First-principles data

Task: estimate the r²SCAN result for Be(NH$_2$)$_2$ in I$\bar{4}$2d, #122.
Answer: magnetic moment 0.00 μB per atom

Task: estimate the r²SCAN result for BaLuPt in P4/nmm, #129.
Answer: magnetic moment 0.00 μB per atom

Task: estimate the r²SCAN result for KLa$_5$H$_5$S$_4$ in R3m, #160.
Answer: magnetic moment 0.00 μB per atom

Q: What does r²SCAN+rVV10 give for CdI2-type MgI$_2$?
A: The magnetic moment is 0.00 μB per atom.

Task: estimate the r²SCAN result for Mg$_3$Zr in I$\bar{4}$3m, #217.
Answer: magnetic moment 0.00 μB per atom

Task: estimate the r²SCAN+rVV10 result for Sr3Sc2O5Br2 in I4/mmm.
Answer: magnetic moment 0.00 μB per atom

Task: estimate the HSE06+D3 result for IrPTe in Pca2$_1$, #29.
Answer: magnetic moment 0.00 μB per atom

Task: estimate the r²SCAN+rVV10 result for La$_2$Hf$_2$O$_7$ pyrochlore.
Answer: magnetic moment 0.00 μB per atom

Task: estimate the r²SCAN result for WRe$_{47}$ in P$\bar{6}$2m, #189.
Answer: magnetic moment 0.00 μB per atom

Task: estimate the r²SCAN result for Ca$_3$Mg$_2$Bi$_2$Te$_2$ in R$\bar{3}$m, #166.
Answer: magnetic moment 0.00 μB per atom

Task: estimate the r²SCAN result for OsBe$_2$H$_6$ in Fm$\bar{3}$m, #225.
Answer: magnetic moment 0.00 μB per atom

Task: estimate the r²SCAN result for AcCuGe in P6$_3$/mmc, #194.
Answer: magnetic moment 0.00 μB per atom

Task: estimate the r²SCAN result for BaIrB$_2$ in Amm2, #38.
Answer: magnetic moment 0.00 μB per atom

Q: What does r²SCAN give for PbSn(BO3)2 in R-3?
A: The magnetic moment is 0.00 μB per atom.

Task: estimate the r²SCAN result for NaMgVO4 in Cmcm.
Answer: magnetic moment 0.00 μB per atom

Q: What does r²SCAN give for Ti2AlN in P63/mmc?
A: The magnetic moment is 0.00 μB per atom.